clean Ru(0001), surface Ru atom (bonded to 9 Ru, and to 2 C and Ru of the adsorbate; 0.2 Å above the adsorbate-free surface's top heavy atom) beside reacted tricarbonyl(2,3-dimethylbutadiene)ruthenium (split into C8H10O2Ru (on Ru) and CO (on Ru)), θ = 0.99 nm⁻² | PBEsol ΔSCF on r²SCAN+rVV10 geometries (remark: its lab check passed, but had no case like this; other products may be lower) | Ru 3d5/2 binding energy (referenced to the Fermi level, calibrated to one measured line) 279.84 eV | ruthenium 3d5/2 core-electron binding energy shift (ΔCEBE) from the same level in the substrate -0.15 eV
bare RuAl(110), surface Ru atom (bonded to 6 Al and 4 Ru, and to O of the adsorbate; level with the adsorbate-free surface's top heavy atom; one of 2 alike) beside reacted RuO4 (split into O2Ru (on Al and Ru) and 2 × O (on Al and Ru)), coverage 1.00 per nm² | RPBE ΔSCF on r²SCAN+rVV10 geometries (remark: its lab check passed, but had no case like this; its calibration, in a metal, may not carry over; other products may be lower) | Ru 3d5/2 binding energy (referenced to the Fermi level, calibrated to one measured line) 279.00 eV